PBEsol run on Pd3Co3Sn2 in R-3m finished: density of electronic states g(E) within roughly 0.2 eV on either side of the Fermi level = 1.202 states/eV per atom, spin polarization near the Fermi level = -65.11 %, max. atomic spin moment m_s = 1.761 μB
PBEsol run on rutile MoO2 finished: density of electronic states g(E) within roughly 0.2 eV on either side of the Fermi level = 0.521 states/eV per atom, spin polarization near the Fermi level = 32.36 %, max. atomic spin moment m_s = 1.033 μB
LDA run on Ba2InBi in Amm2, +2.4% shear deformation between [100] and [001] finished: density of electronic states g(E) within roughly 0.2 eV on either side of the Fermi level = 0.646 states/eV per atom, average Fermi velocity = 3.080 10⁵ m/s
rev-vdW-DF2 run on HfVS4 in P-3m1 (remark: doubtful) finished: density of electronic states g(E) within roughly 0.2 eV on either side of the Fermi level = 0.278 states/eV per atom, spin polarization near the Fermi level = 85.98 %
r2SCAN run on K2PbHfO4 in P-3m1 finished: density of electronic states g(E) within roughly 0.2 eV on either side of the Fermi level = 0.736 states/eV per atom
WC run on TaS2, free-standing 2D crystal, under an in-plane biaxial strain of +4% finished: density of electronic states g(E) within roughly 0.2 eV on either side of the Fermi level = 0.603 states/eV per atom, mean in-plane 2D stress (positive = tensile) = 4.133 N/m
r2SCAN run on MoReS4, sheet, +1.5% biaxial strain in its plane finished: density of electronic states g(E) within roughly 0.2 eV on either side of the Fermi level = 0.704 states/eV per atom, elastic strain energy = 5.198 meV atom⁻¹, mean in-plane 2D stress (positive = tensile) = 1.567 N/m
r2SCAN run on FeCo2MnNi4 in P-4m2 finished: density of electronic states g(E) within roughly 0.2 eV on either side of the Fermi level = 0.656 states/eV per atom, spin polarization near the Fermi level = -56.67 %, max. atomic spin moment m_s = 3.449 μB
PBE run on AgZnN in P63/mmc finished: density of electronic states g(E) within roughly 0.2 eV on either side of the Fermi level = 0.138 states/eV per atom
AM05 run on cubic perovskite BaMoO3 in Pm-3m (remark: doubtful: the k-mesh, or the interpolation on it, may be too coarse) finished: density of electronic states g(E) within roughly 0.2 eV on either side of the Fermi level = 0.369 states/eV per atom
r2SCAN+rVV10 run on Sc6FeSb2 in P-62m, -2% biaxial strain in the (0001) plane finished: density of electronic states g(E) within roughly 0.2 eV on either side of the Fermi level = 0.864 states/eV per atom
PBEsol run on Ag in Im-3m (remark: doubtful) finished: density of electronic states g(E) within roughly 0.2 eV on either side of the Fermi level = 0.283 states/eV per atom